With DFT (r2SCAN), we obtain for C6Nb3Ta2Ti (P3m1) an average DOS within approximately ±0.4 eV of the Fermi level of 0.324 states/eV per atom.
Calculations on ordered ZrMoAl0.75Ga0.25 (Amm2) ((001) in-plane biaxial strain of +1.2%) with DFT (r2SCAN) yield an average DOS within approximately ±0.4 eV of the Fermi level of 0.510 states/eV per atom and an average in-plane normal stress (+ tensile, − compressive) of 3.595 GPa.
With DFT (r2SCAN), we obtain for GeMgO4Pb (Pmc21) an average DOS within approximately ±0.4 eV of the Fermi level of 0.109 states/eV per atom.
With DFT (r2SCAN), we obtain for NbW3 (P4/mmm) an average DOS within approximately ±0.4 eV of the Fermi level of 0.383 states/eV per atom.